{"compound": "Lu5Zr3Co16", "space_group": "P-4m2", "system": "(110) surface", "method": "r²SCAN", "surface energy per unit area [J/m^2]": 2.08}
{"compound": "Mo3AlGe5", "space_group": "C2", "method": "r²SCAN", "formation enthalpy [eV/atom]": -0.15}
{"compound": "Hg2SiTe4", "space_group": "I-4", "system": "temperature: 600, bands: hse06, carriers: electrons, doping: 19", "method": "AMSET without the carriers' screening of phonons (r2SCAN's bands fitted to HSE06's, with spin-orbit coupling)", "inverse electron lifetime due to polar phonons in the impurity-free crystal at 600 K [per ps]": 72.9, "AMSET-predicted Seebeck coefficient α at 600 K for 10¹⁹ cm⁻³ electron doping [uV/K]": -221}
{"compound": "barium nitride (Ba3N)", "space_group": "P6_3/mcm", "method": "r2SCAN+rVV10", "charge-current spin polarization Pj (majority spin positive) [%]": 0.00, "rms electron velocity at the Fermi level [10⁵ m/s]": 3.96, "minimum plasma energy ħω_p over all directions [eV]": 1.98, "bulk resistivity times mean free path, ρ0λ [10⁻¹⁶ Ω m²]": 32.8, "resistivity–mean free path product along the most favorable axis [10⁻¹⁶ Ω m²]": 26.8, "worst-axis ρλ product [10⁻¹⁶ Ω m²]": 59.4}
{"compound": "rock-salt ScP", "space_group": "Fm-3m", "method": "r²SCAN", "K0 [GPa]": 103}
{"compound": "Cu6ZnAl", "space_group": "Fm-3m", "method": "r²SCAN", "ρ_calc [g/cm³]": 8.18, "energy relative to competing phases [meV per atom]": 5, "cohesive energy of the solid [eV/atom]": 3.69, "electronic DOS g(EF) [per eV per atom]": 0.29}
{"compound": "magnesium mercury selenide (MgHgSe2)", "space_group": "I-42d", "method": "HSE06", "theoretical band-gap energy [eV]": 1.65}
{"compound": "InSiS3", "space_group": "P-31m", "method": "r2SCAN+rVV10", "shear modulus μ [GPa]": 20, "Young's modulus E [GPa]": 51}
{"compound": "potassium iridium oxide (KIr4O8)", "space_group": "I4/m", "method": "PBEsol", "shear modulus μ [GPa]": 33, "Young's modulus E [GPa]": 91}
{"compound": "BiIrSe", "space_group": "P213", "method": "r²SCAN", "theoretical band-gap energy [eV]": 0.80}
{"compound": "Ni2PtGeO6", "space_group": "R3", "method": "r2SCAN+U", "K0 [GPa]": 225}
{"compound": "Fe-Ni-Pt compound Fe2Ni3Pt3", "space_group": "Im-3m", "method": "r²SCAN", "K0 [GPa]": 224}
{"compound": "LaCu2P2", "space_group": "I4/mmm", "method": "r2SCAN with the coupling to phonons", "linear specific heat coefficient at the r2SCAN level [mJ/(mol K²)]": 5.08}
{"compound": "Y3ONS2", "space_group": "C2/m", "method": "HSE06", "theoretical smallest direct gap [eV]": 3.35, "theoretical band gap including spin-orbit coupling [eV]": 3.23}
{"compound": "Sc5Si2S3", "space_group": "Pmmn", "method": "r²SCAN", "minimum over directions of the phonon-limited resistivity ρ at 300 K (r2SCAN, with SOC correction if any) [μΩ-cm]": 32.39}
{"compound": "thorium lead antimonide (ThPbSb)", "space_group": "P4/nmm", "method": "r2SCAN+rVV10", "V/N [Å³ per atom]": 30.1}